Computed values

| Compound | Space group | Case | Method | Remark | Volume per atom [Å³ per atom] |
|---|---|---|---|---|---|
| orthorhombic GePtO₄ | #65 | - | MACE-MPA-0 (machine-learned potential) | - | 10.7 |
| W4Mo3 | R3m | - | hybrid DFT (HSE06) | - | 15.7 |
| tetragonal CdZnGeSe₄ | #82 | - | DFT (r2SCAN) | - | 25.7 |
| monoclinic Ti₅Cd | #10 | - | hybrid DFT (HSE06) | - | 17.6 |
| trigonal Sb₅AlN₃P₃ | #156 | - | DFT (r2SCAN) | - | 25.0 |
| rhombohedral Sc₃S₂ | #166 | uniaxially strained by -1.2% along [0001] | DFT-PBEsol | - | 18.8 |
| triclinic AuGaTe₂ | #1 | - | DFT (r2SCAN) | doubtful: it relaxed to a cell whose proportions differ from the given one's by over 8% | 31.1 |
| orthorhombic ordered CdS₀.₂₅Se₀.₇₅ | #31 | - | Stillinger-Weber (force field) | - | 26.9 |
| MgThBr6 | C2/m | - | rVV10 | - | 32.7 |
| orthorhombic AuCu₃In₂ | #38 | - | MACE-MPA-0 (machine-learned potential) | - | 16.4 |
| orthorhombic VMoP₂ | #26 | - | N12 | - | 13.2 |
| triclinic Zr₃STe₃Se₂ | #1 | - | HSE06+D3(BJ) | - | 25.9 |
| cubic Ti₆InBi | #200 | - | DFT (r2SCAN) | - | 18.3 |
| tetragonal Fr₂AgBiBr₂Cl₄ | #139 | - | PET-MAD-S 1.6 (machine-learned potential) | - | 33.2 |
| monoclinic InGa₂Al₃As₄Sb₂ | #8 | uniaxially strained by -3% along [100] | PET-OMAD-S (machine-learned potential) | - | 25.3 |
| Nb2Ru3In | P4/mmm | - | DFT-PBEsol | - | 15.7 |
| tetragonal ordered Hf₀.₅Ti₀.₅Al₃ | #123 | - | DFT-PBEsol | - | 16.0 |
| monoclinic Ca₅MgSSe₅ | #8 | - | DFT-PBEsol | - | 24.0 |
| HgGaSTe | P-3m1 | - | DFT (LDA) | - | 24.1 |
| monoclinic PbBiF₅ | #15 | - | DFT-PBEsol | - | 20.9 |
| hexagonal Hf₂S | #194 | uniaxially strained by +1.2% along [112̄0] | DFT (LDA) | - | 18.5 |
| Al2In2PAsSb2 | Fmm2 | - | hybrid DFT (HSE06) | - | 27.9 |
| triclinic GaTeH | #1 | - | r2SCAN+D3(BJ) | - | 25.5 |
| VMoO2 | R-3m | - | AM05 | - | 10.3 |